First-principles data

Within HSE06, BSi$_{2}$As [I$\bar{4}$2d, no. 122] (under biaxial strain of +1% in the (100) plane, other dimensions fixed) (remark: without LO-TO splitting) is found to have a highest phonon wavenumber at q = 0 (without LO–TO splitting) of 752 cm-1.